Calculated properties

RPBE run on Ba4Li3SiP2 (space group R3m, No. 160), (0001) surface (remark: on the first side of (0001), nearest to Si) finished: transition-state energy E_TS for dissociative adsorption of N2 with the RPBE functional = 0.86 eV, RPBE dissociative adsorption energy of N2 (adjacent fragments) = -1.40 eV